Simulation summary

- Mo2N3Ti [P2/m]: rSCAN density of electronic states g(E) within roughly 0.4 eV on either side of the Fermi level 0.629 states/eV per atom
- Ga12Zr [Fm-3m]: AM05 density of electronic states g(E) within roughly 0.4 eV on either side of the Fermi level 0.386 states/eV per atom